Compound & Case & Theory & Remark & Result \\
\hline
amorphous HfO2 surface at a coverage of 6.7 F atoms per nm² & C atom (bonded to H and 2 C; one of 3 alike) of intact adsorbed pyridine, surface coverage 0.84 nm⁻² & HSE06 ΔSCF on r2SCAN+rVV10 geometries & its lab check passed, but had no case like this; one small patch, and a learned potential made the glass; the surface is metastable, as it has a lower form & core-level C 1s binding energy (from the vacuum level of the adsorbate-free surface, calibrated to one measured line) 290.97 eV \\
bare TiN(100) slab & reaction [C4H9S]* + WF6 → F* + [C4H9S]WF5 at a full inhibitor layer of butanethiol (bound by BuSH → C4H9S* + ½ H2; 5.6 per nm²), less one molecule per cell,, lateral cell area 1.78 nm², under 10 Pa of gas & transition-state theory on rev-vdW-DF2//r2SCAN+rVV10 & not checked against measurements; an unconfirmed saddle; the reference layer relaxed to a lower form; with estimated vibrations & Arrhenius activation energy of the reaction from the adsorbed state (400 °C) 0.72 eV; log10 of the rate constant of the reaction from the adsorbed state in s⁻¹ (400 °C) 5.4; log10 of the reaction probability per collision (400 °C) -7.6 \\
alpha-quartz silica & Os_{Si} defect, spin state with total moment 2 μB for defect charge -2 and 3 μB for defect charge -3 & HISS & a lower electronic state was found; an unsure charge correction; such values missed their lab check & vertical photoionization energy (electron release from charge -3) 2.63 eV; vertical emission energy if radiative (hole capture at charge -3) 6.35 eV \\
one F atom replacing one O atom in amorphous In-Ga-Zn oxide (In:Ga:Zn atomic ratio 1:1:2) & O site, originally CN = 3 with r(O–Ga) = 1.86, 1.88 Å and r(O–Zn) = 1.99 Å, EC − EF = 0, w.r.t. ½F2 and ½O2 & HISS & a learned potential made the glass; not checked against measurements; one site in one model & formation energy (charge +1) -0.38 eV \\